Simulation summary

Compound; System; Theory; Remark; Result
bare CoSi2(111), ending in a Si-Co-Si trilayer; Cl atom (bonded to Si and Co of the surface) of reacted PCl3 (split into P (on Co and Si), 2 × Cl (on Si) and Cl (on Co and Si)), coverage 0.91 per nm²; PBEsol ΔSCF on r2SCAN+rVV10 geometries; "its lab check passed, but had no case like this; other products may be lower"; binding energy of the Cl 2p3/2 photoemission line (zero at the Fermi level, calibrated using one measured line) 199.20 eV
TiO2(001) (anatase, hydroxylated, terminal OH at 4.7 nm⁻²); "Cl atom (bonded to Zr, and to Ti of the surface; one of 3 alike) of intact adsorbed ZrCl4, coverage 0.78 × 10¹⁴ cm⁻²"; HSE06 ΔSCF on r2SCAN+rVV10 geometries; "its lab check passed, but had no case like this; the real surface's full reconstruction is left out"; Cl 2p3/2 core ionization energy (relative to the vacuum level of the surface with no adsorbate, calibrated using one experimental peak) 204.15 eV
clean amorphous Al2O3 surface; "Cl atom (in ClH2Si; bonded to Si) of reacted SiH2Cl2 (split into ClH2Si (on O) and Cl (on Al)), coverage 0.90 × 10¹⁴ cm⁻²"; r2SCAN ΔSCF on r2SCAN+rVV10 geometries; "its lab check passed, but had no case like this; one small patch, and a learned potential made the glass; other products may be lower"; Cl 2p3/2 core ionization energy (relative to the vacuum level of the surface with no adsorbate, calibrated using one experimental peak) 205.97 eV
α-cristobalite SiO2(101) with 4.9 single silanols per nm²; "Cl atom (in Cl2Zr; bonded to Zr; one of 2 alike) of the adsorbed product of the step O-H* + O-ZrCl3* → (O)2ZrCl2* + HCl (earlier: ZrCl4 binds at O-H and loses Cl as HCl), coverage 0.61 per nm²"; r2SCAN ΔSCF on r2SCAN+rVV10 geometries; "its lab check passed, but had no case like this; the product may have lower forms"; Cl 2p3/2 core ionization energy (relative to the vacuum level of the surface with no adsorbate, calibrated using one experimental peak) 204.98 eV
(-111)-oriented monoclinic HfO2 after surface hydroxylation (2.3 × 10¹⁴ terminal and 2.3 × 10¹⁴ bridging OH groups/cm²); "Cl atom (in Cl3HMoO; bonded to Mo, and to Hf of the surface; one of 2 alike) of the adsorbed product of the step O-MoCl4* + H2O → O-MoCl3(OH)* + HCl (earlier: MoCl5 binds at O-H and loses Cl as HCl), coverage 0.76 × 10¹⁴ cm⁻²"; HSE06 ΔSCF on r2SCAN+rVV10 geometries; "its lab check passed, but had no case like this; the product may have lower forms"; Cl 2p3/2 core ionization energy (relative to the vacuum level of the surface with no adsorbate, calibrated using one experimental peak) 204.10 eV
clean Co(0001); Cl atom (bonded to 3 Co of the surface) of the adsorbed product of the step BCl3 → BCl2* + Cl*, coverage 1.19 × 10¹⁴ cm⁻²; r2SCAN ΔSCF on r2SCAN+rVV10 geometries; "its lab check passed, but had no case like this; the product may have lower forms"; binding energy of the Cl 2p3/2 photoemission line (zero at the Fermi level, calibrated using one measured line) 198.68 eV
bixbyite (Ia-3) In2O3 with a hydroxylated (111) face carrying bridging OH at an areal density of 3.4 nm⁻²; "Cl atom (in Cl3Hf; bonded to Hf, and to In of the surface) of reacted HfCl4 (split into Cl3Hf (on In and O) and Cl (on In)), coverage 0.56 × 10¹⁴ cm⁻²"; PBEsol ΔSCF on r2SCAN+rVV10 geometries; "its lab check passed, but had no case like this; other products may be lower"; Cl 2p3/2 core ionization energy (relative to the vacuum level of the surface with no adsorbate, calibrated using one experimental peak) 202.74 eV
bare Ge(100), with buckled dimers (p(2×2)); "Cl atom (bonded to Al; one of 2 alike) of intact adsorbed AlCl3, coverage 0.78 per nm²"; r2SCAN ΔSCF on r2SCAN+rVV10 geometries; its lab check passed, but had no case like this; Cl 2p3/2 core ionization energy (relative to the vacuum level of the surface with no adsorbate, calibrated using one experimental peak) 203.60 eV
NH2/H-terminated AlN(10-10) (one NH2 on each top-layer Al, one H on each top-layer N); "Cl atom (in Cl3Ti; bonded to Ti; accepting 2 H bonds from N; one of 2 alike) of the adsorbed product of the step N-H* + TiCl4 → N-TiCl3* + HCl, coverage 1.08 × 10¹⁴ cm⁻²"; HSE06 ΔSCF on r2SCAN+rVV10 geometries; "its lab check passed, but had no case like this; the product may have lower forms"; Cl 2p3/2 core ionization energy (relative to the vacuum level of the surface with no adsorbate, calibrated using one experimental peak) 202.06 eV
amorphous Ta2O5 with 4.7 OH groups/nm²; "Cl atom (in ClH2Si; bonded to Si; accepting an H bond from O) of reacted SiH2Cl2 (split into ClH2Si (on O) and Cl (on Ta)), coverage 0.79 × 10¹⁴ cm⁻²"; PBEsol ΔSCF on r2SCAN+rVV10 geometries; "its lab check passed, but had no case like this; one small patch, and a learned potential made the glass; the surface is metastable, as it has a lower form; other products may be lower"; Cl 2p3/2 core ionization energy (relative to the vacuum level of the surface with no adsorbate, calibrated using one experimental peak) 204.70 eV
clean Pt(111); "Cl atom (in Cl3Si; bonded to Si; one of 2 alike) of reacted SiHCl3 (split into Cl3Si (on Pt) and H (on Pt)), coverage 0.94 × 10¹⁴ cm⁻²"; PBEsol ΔSCF on r2SCAN+rVV10 geometries; "its lab check passed, but had no case like this; other products may be lower"; binding energy of the Cl 2p3/2 photoemission line (zero at the Fermi level, calibrated using one measured line) 198.77 eV
Ir(111), with a quarter layer of O in fcc hollows (2×2); "Cl atom (bonded to W, and to Ir of the surface; Cl-W 2.82 Å, Cl-surface Ir 2.34 Å) of intact adsorbed WOCl4, coverage 0.98 per nm²"; PBEsol ΔSCF on r2SCAN+rVV10 geometries; "its lab check passed, but had no case like this; partly dissociated, with a bond stretched by over 18%; at best metastable, as a reacted form is lower; a bond of the surface opens"; binding energy of the Cl 2p3/2 photoemission line (zero at the Fermi level, calibrated using one measured line) 197.57 eV
NH2/H-terminated Si(100)-(2×1) (one of each per dimer, all NH2 on the same side of the dimer row); "Cl atom (bonded to Ta; one of 5 alike) of intact adsorbed TaCl5, coverage 0.85 × 10¹⁴ cm⁻²"; PBEsol ΔSCF on r2SCAN+rVV10 geometries; "its lab check passed, but had no case like this; less sure, as electrons probably drifted into a level that the hole pulls down"; Cl 2p3/2 core ionization energy (relative to the vacuum level of the surface with no adsorbate, calibrated using one experimental peak) 203.37 eV
clean Cu(111); "Cl atom (bonded to Al, and to Cu of the surface; Cl-Al 2.17 Å, Cl-surface Cu 2.56 Å; one of 2 alike) of intact adsorbed Al2Cl6, coverage 1.14 × 10¹⁴ cm⁻²"; PBEsol ΔSCF on r2SCAN+rVV10 geometries; "its lab check passed, but had no case like this; partly dissociated, with a bond stretched by over 18%; at best metastable, as a reacted form is lower"; binding energy of the Cl 2p3/2 photoemission line (zero at the Fermi level, calibrated using one measured line) 199.17 eV
bare TiN(100); "Cl atom (bonded to Ti of the surface; one of 2 alike) of reacted WCl6 (split into Cl4W (on N and Ti) and 2 × Cl (on Ti)), coverage 0.86 per nm²"; r2SCAN ΔSCF on r2SCAN+rVV10 geometries; "its lab check passed, but had no case like this; other products may be lower"; binding energy of the Cl 2p3/2 photoemission line (zero at the Fermi level, calibrated using one measured line) 197.81 eV
β-Si3N4(0001) with 6.0 NH2 and 6.0 NH per nm²; "Cl atom (in Cl3H5HfN3Ti; bonded to Ti; one of 2 alike) of the adsorbed product of the step Hf-N-H* + TiCl4 → Hf-N-TiCl3* + HCl (earlier: HfCl4 binds at N-H and loses Cl as HCl, then NH3 replaces the grafted group's Cl with NH2, releasing HCl (three times)), coverage 0.67 per nm²"; PBEsol ΔSCF on r2SCAN+rVV10 geometries; "its lab check passed, but had no case like this; the product may have lower forms"; Cl 2p3/2 core ionization energy (relative to the vacuum level of the surface with no adsorbate, calibrated using one experimental peak) 201.80 eV
clean W(110); "Cl atom (in Cl4W; bonded to W, and to W of the surface; one of 3 alike) of reacted WCl6 (split into Cl4W (on W) and 2 × Cl (on W)), coverage 0.88 × 10¹⁴ cm⁻²"; RPBE ΔSCF on r2SCAN+rVV10 geometries; "its lab check passed, but had no case like this; other products may be lower"; binding energy of the Cl 2p3/2 photoemission line (zero at the Fermi level, calibrated using one measured line) 199.07 eV
bare cubic TaN(100), distorted; Cl atom (bonded to Ta of the surface) of reacted SiH3Cl (split into SiH2 (on N and Ta), H (on Ta) and Cl (on Ta)), coverage 0.65 per nm²; RPBE ΔSCF on r2SCAN+rVV10 geometries; "its lab check passed, but had no case like this; the thin slab distorts; the surface is metastable, as it has a lower form; the slab is probably too thin, so it may be 0.4 eV off; other products may be lower"; binding energy of the Cl 2p3/2 photoemission line (zero at the Fermi level, calibrated using one measured line) 198.43 eV
bare C54-TiSi2(001); "Cl atom (bonded to Ti of the surface; one of 2 alike) of reacted SOCl2 (split into S (on Si and Ti), O (on Si and Ti) and 2 × Cl (on Ti)), coverage 0.64 per nm²"; r2SCAN ΔSCF on r2SCAN+rVV10 geometries; "its lab check passed, but had no case like this; the thin slab distorts; the surface is metastable, as it has a lower form; other products may be lower"; binding energy of the Cl 2p3/2 photoemission line (zero at the Fermi level, calibrated using one measured line) 197.94 eV
(0001)-oriented wurtzite-phase ZnO, surface-hydroxylated to 5.6 bridging OH groups/nm²; Cl atom (bonded to Cl) of intact adsorbed Cl2, coverage 0.92 × 10¹⁴ cm⁻²; r2SCAN ΔSCF on r2SCAN+rVV10 geometries; "its lab check passed, but had no case like this; the slab has an unscreened polarization field; partly dissociated, with a bond stretched by over 18%; the slab's own field lowers the top's lines by roughly 0.2 eV against the substrate's; at best metastable, as a reacted form is lower; a bond of the surface opens; less sure, as electrons probably drifted into a level that the hole pulls down"; Cl 2p3/2 core ionization energy (relative to the vacuum level of the surface with no adsorbate, calibrated using one experimental peak) 201.84 eV
hydroxylated rutile SnO2(110) with 4.7 terminal and 4.7 bridging OH per nm²; "Cl atom (in Cl3Ti; bonded to Ti; one of 2 alike) of the adsorbed product of the step O-H* + TiCl4 → O-TiCl3* + HCl, coverage 0.78 × 10¹⁴ cm⁻²"; HSE06 ΔSCF on r2SCAN+rVV10 geometries; "its lab check passed, but had no case like this; the product may have lower forms"; Cl 2p3/2 core ionization energy (relative to the vacuum level of the surface with no adsorbate, calibrated using one experimental peak) 203.28 eV
clean Rh(111); "Cl atom (bonded to 3 Rh of the surface; one of 2 alike) of the adsorbed product of the step SiH2Cl* → SiH2* + Cl* (earlier: SiH2Cl2 dissociates at its bond to Cl), coverage 1.01 × 10¹⁴ cm⁻²"; r2SCAN ΔSCF on r2SCAN+rVV10 geometries; "its lab check passed, but had no case like this; the product may have lower forms"; binding energy of the Cl 2p3/2 photoemission line (zero at the Fermi level, calibrated using one measured line) 198.52 eV
bare Cu2O(111); "Cl atom (in Cl4Si2; bonded to Si; one of 3 alike) of reacted Si2Cl6 (split into Cl4Si2 (on Cu and O) and 2 × Cl (on Cu)), coverage 0.81 per nm²"; HSE06 ΔSCF on r2SCAN+rVV10 geometries; "its lab check passed, but had no case like this; another termination may be more stable; the surface is metastable, as it has a lower form; other products may be lower"; Cl 2p3/2 core ionization energy (relative to the vacuum level of the surface with no adsorbate, calibrated using one experimental peak) 204.82 eV